DFT results

## YScN$_{2}$ [C2/m, monoclinic]
rVV10 results
remark: doubtful: the gap is so narrow that the bands may be crossed or inverted
calculated band gap: 0.11 eV

## Hf$_{4}$FeCuP$_{2}$ [Pm, monoclinic], +3% uniaxial strain along [001]
PBEsol results
calculated band gap: 0.00 eV

## CsGeO [I4/mmm]
r²SCAN results
calculated band gap: 0.00 eV

## SrAg2Te2 [I4/mmm]
GW (G0W0 from r2SCAN) results
calculated band gap: 1.31 eV

## La$_{2}$Ni$_{2}$SnSiAs$_{2}$ [P4mm, tetragonal], +1% biaxial strain in the (001) plane
HSE06 results
calculated band gap: 0.00 eV

## C$_{2}$H$_{6}$Hg$_{2}$O$_{6}$Te$_{2}$ [C2/c, monoclinic], at 6 GPa
r2SCAN+D3(BJ) results
calculated band gap: 2.13 eV

## GeBiSbSe$_{4}$ [Cm, monoclinic]
HLE17 results
calculated band gap: 0.30 eV

## BaPtIrGa$_{2}$ [I$\bar{4}$m2, tetragonal]
PBEsol results
calculated band gap: 0.00 eV

## MgZn$_{5}$SiO$_{8}$ [Immm, orthorhombic]
HSE06 results
calculated band gap: 3.54 eV

## Nb$_{3}$TeI$_{7}$ [P3m1, trigonal], +1.6% uniaxial strain along [11-20], other dimensions held
HSE06+D3(BJ) results
calculated band gap: 1.20 eV

## Hf$_{2}$NiCu$_{3}$AlGa [P3m1, trigonal]
HSE06 results
calculated band gap: 0.00 eV

## TiTaMo$_{5}$ [Fmm2, orthorhombic]
HSE06 results
calculated band gap: 0.00 eV

## PbSnSe$_{2}$ [P2$_{1}$/m, monoclinic]
M06-HF results
calculated band gap: 5.48 eV

## ZrSi$_{6}$C$_{3}$Ge$_{4}$ [Imm2, orthorhombic]
PBEsol results
calculated band gap: 0.00 eV

## Ti$_{2}$S$_{3}$Te [P3m1, trigonal]
rVV10 results
calculated band gap: 0.00 eV

## InF3 [R-3c], -0.75% biaxial strain in the (0001) plane
LDA results
calculated band gap: 3.98 eV
measured: unstrained InF3 (R-3c): band gap 8.2 eV